{"formula": "RbTaF3", "sg": "No. 221", "case": "-1.5% biaxial strain in the (001) plane", "xc": "PET-OMAD-S (machine-learned potential)", "remark": "without LO-TO splitting", "highest zone-center phonon [cm⁻¹]": 496}
{"formula": "BaCaOS", "sg": "No. 186", "xc": "PBEsol+U", "electron effective mass [electron masses]": 0.36}